DFT results

compound	method	remark	result
calcium fluoride (111) on top of potassium hexachloropalladate(IV) (111)	r2SCAN+rVV10 with HSE06 band edges	-	E$_v$(CaF$_2$) - E$_v$(K$_2$PdCl$_6$) -1.29 eV; E$_c$(CaF$_2$) - E$_c$(K$_2$PdCl$_6$) 6.06 eV
sodium bromide (110) on top of neodymium(III) sulfide (101), lattice match 2	r2SCAN+rVV10 with HSE06 band edges	4f levels left out	E$_v$(NaBr) - E$_v$(Nd$_2$S$_3$) -2.54 eV; E$_c$(NaBr) - E$_c$(Nd$_2$S$_3$) 1.37 eV
hexagonal cadmium selenide (10-10) on top of barium peroxide (110)	r2SCAN+rVV10 with HSE06 band edges	-	E$_v$(CdSe) - E$_v$(BaO$_2$) 0.127 eV; E$_c$(CdSe) - E$_c$(BaO$_2$) -2.27 eV
barium stannate (100) on top of sodium bromide (100)	r2SCAN+rVV10 with HSE06 band edges	-	E$_v$(BaSnO$_3$) - E$_v$(NaBr) -0.962 eV; E$_c$(BaSnO$_3$) - E$_c$(NaBr) -3.72 eV
Pm-3m SrTiO3(100) on Cmce Bi2TeO6(010)	r2SCAN+rVV10 with HSE06 band edges	-	E$_v$(SrTiO$_3$) - E$_v$(Bi$_2$TeO$_6$) 0.284 eV; E$_c$(SrTiO$_3$) - E$_c$(Bi$_2$TeO$_6$) 0.654 eV
Fm-3m KCl(100) on Pa-3 MgTe2(100)	r2SCAN+rVV10 with HSE06 band edges	-	E$_v$(KCl) - E$_v$(MgTe$_2$) -2.03 eV; E$_c$(KCl) - E$_c$(MgTe$_2$) 2.82 eV
barium selenide (100) on top of Sr$_4$P$_2$O (001)	r2SCAN+rVV10 with HSE06 band edges	-	E$_v$(BaSe) - E$_v$(Sr$_4$P$_2$O) -0.785 eV; E$_c$(BaSe) - E$_c$(Sr$_4$P$_2$O) -0.0233 eV
rubidium sulfide (110) on top of potassium selenide (110), lattice match 2	r2SCAN+rVV10 with HSE06 band edges	-	E$_v$(Rb$_2$S) - E$_v$(K$_2$Se) -0.132 eV; E$_c$(Rb$_2$S) - E$_c$(K$_2$Se) -0.133 eV
Cu$_2$HgGeS$_4$ (110) on top of Rb$_2$CaH$_4$ (001)	r2SCAN+rVV10 with HSE06 band edges	-	E$_v$(Cu$_2$HgGeS$_4$) - E$_v$(Rb$_2$CaH$_4$) 1.01 eV; E$_c$(Cu$_2$HgGeS$_4$) - E$_c$(Rb$_2$CaH$_4$) -2.34 eV
gallium phosphide (100) on top of indium phosphate (011)	r2SCAN+rVV10 with HSE06 band edges	-	E$_v$(GaP) - E$_v$(InPO$_4$) 2.66 eV; E$_c$(GaP) - E$_c$(InPO$_4$) 0.345 eV
cubic zirconia (110) on top of cadmium telluride (110)	r2SCAN+rVV10 with HSE06 band edges	-	E$_v$(ZrO$_2$) - E$_v$(CdTe) -2.73 eV; E$_c$(ZrO$_2$) - E$_c$(CdTe) 0.976 eV
Fm-3m RbBr(100) on I4/mmm Sr4As2O(001)	r2SCAN+rVV10 with HSE06 band edges	-	E$_v$(RbBr) - E$_v$(Sr$_4$As$_2$O) -3.38 eV; E$_c$(RbBr) - E$_c$(Sr$_4$As$_2$O) 0.234 eV